* hexagonal IrAl3 (P63/mmc): RPBE on rescaled r2SCAN geometries DOS_bulk(E_F) 0.251 states/(eV atom)